{"compound": "monoclinic Ag8Hg3Ge4MoO16", "space_group": "#5", "method": "r2SCAN meta-GGA", "shear modulus of elasticity [GPa]": 13, "Young modulus [GPa]": 36}
{"compound": "scheelite-type BaMoO4", "space_group": "I41/a", "method": "r2SCAN meta-GGA", "electron polaron level below the CBM [eV]": 1.95, "stabilization energy due to electron self-trapping [eV]": 0.88}
{"compound": "hexagonal La2Si3O9", "space_group": "#176", "method": "HSE06 hybrid DFT", "electronic dielectric constant": 2.80, "min ω_opt(Γ) [cm^-1]": 29, "maximum zone-center phonon frequency with LO-TO splitting [cm^-1]": 1112}
{"compound": "monoclinic Ba3Sn2P4", "space_group": "#14", "method": "r2SCAN meta-GGA", "magnetization M [Bohr magnetons per atom]": 0.00}
{"compound": "(010)-oriented orthorhombic BaAg2SiTe4 surface", "space_group": "#23", "method": "the study of adsorption in HSE06+D4 (starting from r2SCAN+rVV10's structures)", "E_ads(O) from HSE06+D4 [eV]": 0.68, "E_ads(S) from HSE06+D4 [eV]": 0.08, "ΔE_O* − ΔE_S* at the HSE06-D4 level [eV]": 0.597}
{"compound": "double perovskite Ba2ZnMoO6", "method": "r2SCAN meta-GGA", "ρ [g/cm3]": 6.62, "ΔE vs. competing phases [meV per atom]": -6, "crystal binding energy relative to isolated atoms [eV/atom]": 5.41}
{"compound": "rutile titanium dioxide", "space_group": "#136", "method": "HSE06 hybrid DFT", "formation enthalpy [eV/atom]": -3.18, "measured": "formation enthalpy -944 kJ/mol (rutile, 298 K)"}
{"compound": "(001)-oriented orthorhombic CuMnTiS4 surface", "space_group": "#74", "method": "r2SCAN meta-GGA", "non-dissociative NH3 adsorption energy with the r2SCAN functional [eV]": -1.10}
{"compound": "B1 yttrium monosulfide", "system": "ISPIN = 1", "method": "r2SCAN+rVV10", "formation enthalpy [eV/atom]": -2.31}
{"compound": "rhombohedral Zr4CN3", "space_group": "#166", "method": "r2SCAN meta-GGA", "shear modulus of elasticity [GPa]": 167, "Young modulus [GPa]": 410}
{"compound": "hexagonal Sc3Zr2Sb3", "space_group": "#193", "method": "r2SCAN meta-GGA", "shear modulus of elasticity [GPa]": 50, "Young modulus [GPa]": 127}
{"compound": "rhombohedral Mg3IrO6", "space_group": "#148", "method": "r2SCAN meta-GGA", "remark": "with spin-orbit coupling", "ΔE vs. competing phases [meV per atom]": 32}
{"compound": "tetragonal YIr2P", "space_group": "#141", "method": "r2SCAN meta-GGA", "ρ [g/cm3]": 12.14, "ΔE vs. competing phases [meV per atom]": -9, "crystal binding energy relative to isolated atoms [eV/atom]": 6.54, "D(EF) [per eV per atom]": 0.43}
{"compound": "trigonal Ca7Ag16MgSe16", "space_group": "#164", "method": "r2SCANh", "ρ [g/cm3]": 5.97, "ΔE vs. competing phases [meV per atom]": 15}
{"compound": "monoclinic NiCu4Al5", "space_group": "#12", "method": "r2SCAN meta-GGA", "cell volume per atom [Å³/atom]": 13.4}
{"compound": "cubic thallium tantalum selenide (Tl3TaSe4)", "space_group": "#217", "method": "r2SCAN meta-GGA", "ρ [g/cm3]": 7.26, "ΔE vs. competing phases [meV per atom]": -61, "crystal binding energy relative to isolated atoms [eV/atom]": 3.75}
{"compound": "Er3S4", "space_group": "Cmmm", "system": "(201) surface", "method": "r2SCAN meta-GGA", "non-dissociative H2 adsorption energy with the r2SCAN functional [eV]": -0.19}
{"compound": "GdCu4Hg", "space_group": "F-43m", "system": "(110) surface", "method": "r2SCAN meta-GGA", "E_vac − EF [eV]": 4.21}
{"compound": "orthorhombic Ca4AuZn3", "space_group": "#25", "method": "r2SCAN meta-GGA", "magnetization M [Bohr magnetons per atom]": 0.00}
{"compound": "(100)-oriented tetragonal NaLaPb2 surface", "space_group": "#123", "method": "DFT-LDA", "specific surface energy [J m-2]": 0.64}
{"compound": "(0001)-oriented hexagonal Sc5Te3 surface", "space_group": "#193", "method": "r2SCAN meta-GGA", "specific surface energy [J m-2]": 0.73}
{"compound": "(110)-oriented orthorhombic YGaN2 surface", "space_group": "#26", "system": "atoms: as cut", "method": "r2SCAN meta-GGA", "semilocal IP [eV]": 4.27, "CBM depth below vacuum (semi-local functional) [eV]": 2.69}
{"compound": "monoclinic Ba2UO2(PO4)2", "space_group": "#12", "method": "HSE06 hybrid DFT", "calculated smallest direct band-gap energy Eg,dir [eV]": 4.25}
{"compound": "triclinic MgMnB2O5", "space_group": "#2", "system": "neutral vacancy on the O sublattice (V_O), O-rich regime", "method": "r2SCAN+U", "formation energy E_f [eV]": 6.03}